First-principles data

crystal  space group  case  theory  remark  result  experimental value
Co8Sn4TiV3  Pm-3m, No. 221  -  WC  doubtful: the smearing may have much effect on the result  net magnetic moment μ 0.67 μB per atom  -
As2K2Pd  Cmcm, No. 63  -  PBEsol  -  calculated E_gap 0.54 eV  -
BaSnF4  P4/nmm  Ga substituting for Sn, 1 in 4  MACE-MPA-0+D3(BJ) (machine-learned potential)  -  ΔE_sub 0.83 eV  -
Cd6S3SeTe2  P3m1, No. 156  point defect In(Cd) (site 6 of 6), 1/18 substitution  LDA  -  calculated HOMO-LUMO energy gap ΔE_HL 0.000 eV  -
ordered Ga0.75Al0.25As(010)  Cm, No. 8  film 4.1 angstroms in thickness  PBE+D3(BJ)  -  ionization energy 5.60 eV  -
AuSn4  C2/c, No. 15  neutral point defect Sn(i), 30-atom simulation cell  r2SCAN  -  maximum host-atom displacement 2.084 Å  -
ordered W0.5Mo0.5SeTe  P3m1, No. 156  -  HSE06@PBE  doubtful: the step to a band edge, which was taken from another method's bands, may not hold here  calculated largest E_g near the Fermi energy 1.005 eV; calculated HOMO-LUMO energy gap ΔE_HL 1.005 eV  -
Ag2BaGa(11-20)  R-3m, No. 166  film 9.1 angstroms in thickness  optB88-vdW  -  E_vac − E_F 3.08 eV  -
HgZnSSe  P3m1  (11-20) surface, 4.0 Å film  RPBE  -  conduction band minimum below the vacuum level 3.35 eV  -
Al5Ni2(11-20)  R-3m, No. 166  film 5.6 angstroms in thickness  LDA  -  E_vac − E_F 4.44 eV  -
scandium aluminate  R32, No. 155  -  PBEsol  -  unit-cell parameter a 5.063 Å; c lattice constant 13.56 Å; theoretical density 3.969 g/cm^3; mean nearest-neighbour distance 1.955 Å; mean Al–neighbor distance (6 nearest neighbors) 1.953 Å  ScAlO3 (perovskite, Pnma): density 4.28 g/cm³
GeSb2Te4  R3m  neutral Sb vacancy (site 2 of 2), 28-atom cell  rev-vdW-DF2  -  mean outward NN displacement Δr around the defect -0.055 Å; maximum host-atom displacement 0.402 Å  -
ordered Al0.625Ga0.375Te0.5Se0.5  -  neutral point defect V(Se) (site 2 of 3) in a sheet, 32-atom simulation cell  HSE06@PBE  doubtful  conduction band minimum below the vacuum level 4.03 eV  -
ordered GaTe0.5Se0.5  P-6m2, No. 187  point defect Si(Ga) (next to 1 Ga and 3 Te), 1/16 substitution  PBE+D3(BJ)  doubtful  ΔE_sub 1.18 eV  -
TaAs2  C2/m  (100) surface, 4.1 Å film  PBEsol  -  surface energy per unit area 1.30 J/m2  -
Hf2CN  P-1  -  r2SCAN  -  DOS within ~0.4 eV of E_F 0.211 states/eV per atom  -